{"compound": "W", "space_group": "Pm-3n", "system": "dilute Ti solute", "method": "r²SCAN", "remark": "it replaces W", "solution enthalpy referenced to the pure solute element [eV]": -0.35, "solute-induced volume change [Å³ per solute atom]": -0.3}
{"compound": "cubic ordered Mg0.25Cd0.75Se", "space_group": "#215", "system": "Se vacancy (VSe)", "method": "r2SCAN+rVV10 with HSE06 band edges", "(0/2+) CTL above the VBM [eV]": 1.10, "(0/2+) CTL below the CBM [eV]": 0.93}
{"compound": "orthorhombic NbScO4", "space_group": "#30", "system": "substitutional F on the O site (FO), 4c position, (x, y, z) = (0.19, 0.21, 0.29), growth chemical potentials minimizing the defect's E_form", "method": "r2SCAN with HSE06 band edges", "remark": "further charges may be stable", "defect formation energy at the valence band maximum (q = +1) [eV]": -3.44, "defect formation energy at the valence band maximum (q = 0) [eV]": 0.64, "defect formation energy at the valence band maximum (q = -1) [eV]": 6.09}
{"compound": "(Ga0.375Al0.625)2O3", "space_group": "#167", "system": "disordered solid solution", "method": "r²SCAN", "formation energy [eV/atom]": -2.8}
{"compound": "TiMo5Si2", "space_group": "P-4m2", "system": "(110) surface, ending in half a plane of Si over 2 Mo", "method": "r²SCAN", "surface formation energy [J/m²]": 2.9}
{"compound": "trigonal Cr2N", "space_group": "#162", "system": "dilute S impurity", "method": "r²SCAN", "remark": "it replaces N; with a chemical potential of -1.72 eV for the replaced atom", "solution enthalpy referenced to the pure solute element [eV]": 0.53}
{"compound": "triclinic NaP15(1-10) slab", "space_group": "#2", "system": "a half-occupied layer of P termination above 2 P, 2 P, P, a half-occupied layer of P and 2 P", "method": "r2SCAN+rVV10", "surface formation energy [J/m²]": 0.2}
{"compound": "monoclinic YNaO2(24-1) slab", "space_group": "#15", "system": "YNaO2 termination above YNaO2", "method": "r²SCAN", "energy of occupied surface states above the valence band maximum [eV]": 0.28, "lowest empty surface level below the bottom of the conduction band [eV]": 1.01, "mean of the two principal surface stresses (tension positive) [N/m]": 1.7}